amorphous InGaZnO4 (cooled at 3 K/ps), O atom (of a hydroxyl; neighbours Ga at 1.94 Å (which has 4 O), In at 2.29 Å (5 O), In at 2.59 Å (6 O); H at 0.976 Å; 0.98 Å from the defect) at an O vacancy holding two H (charge +2; as one H on metal and a hydroxyl; the missing O was bonded to 2 In, 1 Ga and 1 Zn; nearest metals Ga at 1.9 Å, Zn at 2.1 Å, In at 2.3 Å, In at 2.5 Å and Zn at 3.3 Å) by LAK ΔSCF on r²SCAN geometries (remark: a learned potential made the glass; without the cell's charged background, about 0.2 eV higher per unit of positive charge) → core-level O 1s binding-energy shift (relative to its element's mean in the defect-free film) 2.11 eV
amorphous Al2O3 on amorphous InGaZnO4, O atom (bonded to 1 Si at 1.63 Å, 1 Al at 2.03 Å and 1 Ga at 2.03 Å; bonded to the added Si; 0.9 Å into the amorphous InGaZnO4 from the interface) at Si on Ga's site with added H (charge +2; 2.2 Å into the amorphous InGaZnO4 from the interface) in a stack by r²SCAN ΔSCF on HSE06 geometries (remark: atoms' shifts narrowly missed their lab check; one small model of the interface; includes a wider rearrangement of the stack) → core-level O 1s binding-energy shift (relative to the mean line inside the amorphous InGaZnO4 without the defect) 1.39 eV
wurtzite ZnO (space group P63mc), Ag on Zn's site next to S on O's site, charge +3, atom: O with 1 S at 1.62 Å and 1 Zn at 2.14 Å, 1.6 Å from the defect by PBEsol ΔSCF on r²SCAN geometries (remark: such values missed their lab check; less sure, as charge may have moved towards the hole) → core-level O 1s binding-energy shift (relative to the perfect crystal) 2.79 eV
α-aluminum oxide (space group R3̄c, no. 167), Hf_Al center, charge +1, atom: O with 3 Al at 1.85 to 2.02 Å and 1 Hf at 1.97 Å, 2.0 Å from the defect by r²SCAN ΔSCF (remark: such values missed their lab check) → core-level O 1s binding-energy shift (relative to the perfect crystal) 0.68 eV, initial-state part of the O 1s shift (relative to the perfect crystal) 0.90 eV, final-state (screening) part of the O 1s shift (relative to the perfect crystal) -0.22 eV
In-Ga-Zn oxide (amorphous, 2:1:2 metal atomic ratio), O atom (neighbours Zn at 1.95 Å (which has 4 O), In at 2.08 Å (5 O), Ga at 2.15 Å (5 O), Zn at 2.18 Å (5 O)), sample 2, generated by quenching, no defect introduced by LAK ΔSCF on r²SCAN geometries (remark: not checked against measurements; a learned potential made the glass) → core-level O 1s binding-energy shift (relative to its element's mean in the defect-free film) -0.72 eV
hydroxylated monoclinic ZrO₂ (1̄11) facet with 4.5 μ-OH groups per nm², O atom (in C5H7O2; bonded to C, and to Zr of the surface) of reacted acetylacetone (enol) (split into C5H7O2 (on Zr) and H (on O)), adsorption density 0.75 nm⁻² by r²SCAN ΔSCF on r²SCAN+rVV10 geometries (remark: not checked against measurements; other products may be lower) → core-level O 1s binding-energy shift (relative to O bonded to C in gaseous Hacac) -0.99 eV, initial-state part of the O 1s shift (relative to O bonded to C in gaseous Hacac) 0.41 eV, final-state (screening) part of the O 1s shift (relative to O bonded to C in gaseous Hacac) -1.40 eV
In-Ga-Zn oxide (amorphous, 2:2:1 metal atomic ratio), O atom (of a hydroxyl; neighbours Ga at 1.86 Å (which has 4 O), In at 2.31 Å (6 O), Zn at 2.39 Å (5 O); H at 0.973 Å; 0.97 Å from the defect) at interstitial H (charge +1; as a hydroxyl; nearest metals Ga at 2.4 Å, In at 2.5 Å, Zn at 2.8 Å, Ga at 2.9 Å and In at 3.4 Å) by r²SCAN ΔSCF (remark: a learned potential made the glass; without the cell's charged background, about 0.2 eV higher per unit of positive charge) → core-level O 1s binding-energy shift (relative to its element's mean in the defect-free film) 1.87 eV
α-cristobalite SiO₂ (101) with silanol number αOH = 4.9 nm⁻² (single silanols), O atom (in C9H17N2O3Zr; bonded to 2 O) of the adsorbed product of the step O-Zr(C5H5)(NMe2)2* + O3 → O-Zr(C5H5)(NMe2)(NMeCH2-OOOH)* (earlier: ZrCp(NMe2)3 binds at O-H and loses NMe2 as HNMe2), adsorption density 0.61 nm⁻² by r²SCAN ΔSCF on r²SCAN+rVV10 geometries (remark: not checked against measurements; the product may have lower forms; less sure, as electrons probably drifted into a level that the hole pulls down) → core-level O 1s binding-energy shift (relative to O bonded to 2 O in gaseous O3) -6.90 eV, final-state (screening) part of the O 1s shift (relative to O bonded to 2 O in gaseous O3) -2.42 eV
amorphous HfO₂ surface with OH at an areal density of 6.7 nm⁻², O atom (bonded to C, and to Hf of the surface) of intact adsorbed HCOOH, adsorption density 0.84 nm⁻² by HSE06 ΔSCF on r²SCAN+rVV10 geometries (remark: not checked against measurements; one small patch, and a learned potential made the glass; at best metastable, as a reacted form is lower; less sure, as electrons probably drifted into a level that the hole pulls down) → core-level O 1s binding-energy shift (relative to O bonded to C in gaseous HCOOH) -1.26 eV
amorphous InGaZnO₄ with an amorphous SiO₂ overlayer (model #2), O atom (bonded to 2 Si at 1.67 to 1.71 Å and 1 Zn at 2.21 Å; 0.5 Å into the amorphous SiO2 from the interface) in a stack by r²SCAN ΔSCF on HSE06 geometries (remark: atoms' shifts narrowly missed their lab check; one small model of the interface; includes this model's interface dipole) → core-level O 1s binding-energy shift (relative to the mean line inside the amorphous InGaZnO4) 2.23 eV
B3 aluminum arsenide, O_As center, charge -1, atom: O with 3 Al at 1.84 to 1.98 Å, part of the defect by PBEsol ΔSCF on r²SCAN geometries (remark: such values missed their lab check) → core-level O 1s binding-energy shift (relative to O on As's site at charge +1) -1.17 eV
amorphous gallium-zinc oxide (2:1 Ga:Zn), O atom (of a hydroxyl; neighbours Ga at 1.94 Å (which has 5 O), Ga at 2.01 Å (5 O); H at 0.983 Å; 0.98 Å from the defect) at interstitial H (charge +1; as a hydroxyl; nearest metals Ga at 2.4 Å, Ga at 2.5 Å, Zn at 2.8 Å, Zn at 2.9 Å and Zn at 3.3 Å) by HSE06 ΔSCF on r²SCAN geometries (remark: a learned potential made the glass; includes a lasting rearrangement of the glass; without the cell's charged background, about 0.2 eV higher per unit of positive charge) → core-level O 1s binding-energy shift (relative to its element's mean in the defect-free film) 1.17 eV
α-quartz germania (space group P3₁21, no. 152), B_Ge center, charge -1, atom: O with 1 B at 1.48 Å and 1 Ge at 1.72 Å, 1.5 Å from the defect by PBEsol ΔSCF on r²SCAN geometries (remark: such values missed their lab check) → core-level O 1s binding-energy shift (relative to the perfect crystal) -1.39 eV
In-Ga-Zn oxide (amorphous, 4:2:3 metal atomic ratio), O atom (neighbours Ga at 1.94 Å (which has 5 O), Ga at 2.00 Å (5 O), In at 2.18 Å (5 O), In at 2.22 Å (6 O)), sample 1, generated by quenching, no defect introduced by HSE06 ΔSCF on r²SCAN geometries (remark: not checked against measurements; a learned potential made the glass) → core-level O 1s binding-energy shift (relative to its element's mean in the defect-free film) 0.05 eV
orthorhombic Hf0.5Zr0.5O2(100) on amorphous SiO2, O atom (bonded to 1 Si at 1.70 Å, 1 Zr at 2.06 Å and 1 Hf at 2.20 Å; 2.2 Å from the defect's centre; 0.1 Å into the amorphous SiO2 from the interface) at an O vacancy (charge -2; 0.3 Å into the orthorhombic Hf0.5Zr0.5O2 from the interface) in a stack by PBEsol ΔSCF on HSE06 geometries (remark: atoms' shifts narrowly missed their lab check; one small model of the interface; the alloy is an ordered stand-in) → core-level O 1s binding-energy shift (relative to the same atom without the defect) -1.17 eV, initial-state part of the O 1s shift (relative to the same atom without the defect) -0.75 eV, final-state (screening) part of the O 1s shift (relative to the same atom without the defect) -0.42 eV
In-Ga-Zn oxide (amorphous, 1:1:2 metal atomic ratio), O atom (of a hydroxyl; neighbours Ga at 1.93 Å (which has 4 O), Zn at 2.06 Å (4 O), Zn at 2.23 Å (5 O); H at 0.995 Å; 0.99 Å from the defect) at an O vacancy holding two H (charge +2; as one H on metal and a hydroxyl; the missing O was bonded to 1 In, 1 Ga and 2 Zn; nearest metals In at 2.0 Å, Zn at 2.2 Å, Zn at 2.4 Å, Ga at 2.6 Å and Zn at 3.5 Å) by r²SCAN ΔSCF (remark: a learned potential made the glass; includes a lasting rearrangement of the glass; without the cell's charged background, about 0.2 eV higher per unit of positive charge) → core-level O 1s binding-energy shift (relative to its element's mean in the defect-free film) 1.79 eV
bare Rh(111), O atom (bonded to C and Si, and to Rh of the surface) of intact adsorbed SiMe3(OMe), coverage 1.01 per nm² by RPBE ΔSCF on r²SCAN+rVV10 geometries (remark: not checked against measurements) → core-level O 1s binding-energy shift (relative to O bonded to C and Si in gaseous SiMe3(OMe), after adding the adsorbate-free surface's work function) -0.33 eV
hexagonal La2O3 (space group P-3m1), C on La's site, charge +1, on the O site with 4 La at 2.37 to 2.45 Å, atom: O with 5 La at 2.42 to 2.87 Å, 3.5 Å from the defect by r²SCAN ΔSCF (remark: such values missed their lab check) → core-level O 1s binding-energy shift (relative to the same site in the perfect crystal) -0.10 eV, core-level O 1s binding-energy shift (relative to the mean over O's sites in the perfect crystal) -0.36 eV, initial-state part of the O 1s shift (relative to the same site in the perfect crystal) -0.18 eV, final-state (screening) part of the O 1s shift (relative to the same site in the perfect crystal) 0.08 eV
amorphous In-Ga-Zn oxide (In:Ga:Zn = 1:2:1), O atom (of a hydroxyl; neighbours Ga at 1.89 Å (which has 4 O), Ga at 2.19 Å (5 O); H at 0.999 Å; 1.0 Å from the defect) at an O vacancy holding two H (charge +2; as one H on metal and a hydroxyl; the missing O was bonded to 1 In, 2 Ga and 1 Zn; nearest metals Ga at 1.7 Å, Ga at 2.2 Å, In at 2.4 Å, Zn at 2.5 Å and Zn at 3.6 Å) by HSE06 ΔSCF on r²SCAN geometries (remark: a learned potential made the glass; without the cell's charged background, about 0.2 eV higher per unit of positive charge) → core-level O 1s binding-energy shift (relative to its element's mean in the defect-free film) 0.85 eV
Si(100)-p(2×2) (clean, buckled dimers), O atom (bonded to C and Si, and to Si of the surface) of intact adsorbed SiMe3(OMe), adsorption density 0.85 nm⁻² by r²SCAN ΔSCF on r²SCAN+rVV10 geometries (remark: not checked against measurements; at best metastable, as a reacted form is lower) → core-level O 1s binding-energy shift (relative to O bonded to C and Si in gaseous SiMe3(OMe)) 1.34 eV, initial-state part of the O 1s shift (relative to O bonded to C and Si in gaseous SiMe3(OMe)) 3.72 eV, final-state (screening) part of the O 1s shift (relative to O bonded to C and Si in gaseous SiMe3(OMe)) -2.38 eV
HfO₂ on Si(001) with a nitrided SiO₂ interfacial layer, O atom (bonded to 2 Si at 1.61 to 1.62 Å with an angle of 141°; 1.7 Å into the amorphous SiO2 from the Si/SiO2 interface at the channel's lower face) in a stack by HSE06 ΔSCF (remark: atoms' shifts narrowly missed their lab check; one small model of the interface) → core-level O 1s binding-energy shift (relative to the mean line inside the amorphous SiO2 on the channel's upper face) 0.21 eV
clean Cu(111), O atom (bonded to C; O-C 1.15 Å) of intact adsorbed tricarbonyl(1,3-cyclohexadiene)ruthenium, adsorption density 1.14 nm⁻² by PBEsol ΔSCF on r²SCAN+rVV10 geometries (remark: not checked against measurements; at best metastable, as a reacted form is lower) → core-level O 1s binding-energy shift (relative to O bonded to C in gaseous Ru(chd)(CO)3, after adding the adsorbate-free surface's work function) -1.23 eV
amorphous In-Ga-Zn oxide (In:Ga:Zn = 3:1:2), O atom (neighbours In at 2.07 Å (which has 5 O), In at 2.08 Å (4 O), In at 2.19 Å (6 O); 2.3 Å from the defect) at an O vacancy holding one H (charge +1; as H on metal; the missing O was bonded to 2 In and 1 Ga; nearest metals Ga at 1.8 Å, In at 2.2 Å, In at 2.4 Å, Ga at 3.4 Å and Zn at 3.5 Å) by LAK ΔSCF on r²SCAN geometries (remark: not checked against measurements; a learned potential made the glass; without the cell's charged background, about 0.2 eV higher per unit of positive charge) → core-level O 1s binding-energy shift (relative to its element's mean in the defect-free film) -0.22 eV
SiO2 on Si(110), O atom (bonded to 2 Si at 1.61 Å with an angle of 152°; 2.2 Å from the defect's centre; 2.2 Å into the amorphous SiO2 from the interface) at an O vacancy (charge 0; 0.2 Å into the amorphous SiO2 from the interface) in a stack by HSE06 ΔSCF (remark: atoms' shifts narrowly missed their lab check; one small model of the interface) → core-level O 1s binding-energy shift (relative to the mean line inside the amorphous SiO2 without the defect) -0.35 eV